Crystal  Symmetry  Theory  Remark  Mixing enthalpy (reference states: Ag and Al, both in space group Fm-3m) [meV per atom]
Ag₃Al  Pm-3m  optB88-vdW  doubtful  -22.54